Calculated properties

Ca3ZnAl3Sn2 (P-62m) / DFT (LDA) / density of states within about 0.2 eV of the Fermi level 0.371 states/eV per atom
RbSiH2 (C2) / DFT-PBEsol / volume 23.1 Å³ per atom
Hf2Nb5 (R-3m) / r²SCAN+SOC / density of states within about 0.2 eV of the Fermi level 1.388 states/eV per atom
BaAu2O4 (I41/a), -1.2% uniaxial strain along [001] / WC / energy relative to the unstrained cell 1.106 meV/atom / uniaxial stress, positive in tension -1.940 GPa
NaBeP (P-6m2) / DFT-PBEsol / formation energy -0.43 eV per atom
B1 baria / AFQMC / volume 21.2 Å³ per atom
Ti6In2O (P4/mmm) / MACE-MPA-0 (machine-learned potential) / volume 16.2 Å³ per atom
Cu2CdTiS2Se2 (Fmm2) / hybrid DFT (HSE06) / computed band gap 1.51 eV
Mn3N (P-6m2) / PET-OMat-S (machine-learned potential) / formation energy -0.29 eV per atom; vs lab value: Mn3N (phase not stated): formation enthalpy = -31.2 kcal/mol (298 K)
Nb5Sn (Cmmm) / hybrid DFT (HSE06) / density of states within about 0.2 eV of the Fermi level 0.621 states/eV per atom / shear modulus (Hill average) 58.32 GPa / Young's modulus (Hill average) 157.6 GPa / Poisson's ratio (Hill average) 0.351 / longitudinal speed of sound in a polycrystal 5.368 km/s / transverse speed of sound in a polycrystal 2.573 km/s
Sc4NbTe4 (C2/m), on the lattice of Sc4SbTe4 / DFT (r2SCAN) / mean distance to the nearest neighbour 2.818 Å / mean distance from the Nb site to its 6 nearest neighbours 2.912 Å
Ta4AgPd5 (Cmmm) / DFT-PBEsol / volume 15.8 Å³ per atom
Pb2CGe (R3m) / PET-OMAD-S (machine-learned potential) / volume 24.5 Å³ per atom
lithium gallium disulfide (I-42d) / hybrid DFT (HSE06) (remark: without LO-TO splitting) / highest zone-center phonon 375 cm⁻¹
Be5Ti (P6/mmm) / DFT (r2SCAN) / resistivity times mean free path, ρλ (along c) 22.57 10⁻¹⁶ Ω m²
Ta2Pb (I4/mmm), -3.6% biaxial strain in the (110) plane / DFT (r2SCAN) / volume 18.8 Å³ per atom